PBE predicts that tetragonal La2Sc2PbSi (I4mm) has a density of states within about 0.2 eV of the Fermi level of 1.373 states/eV per atom.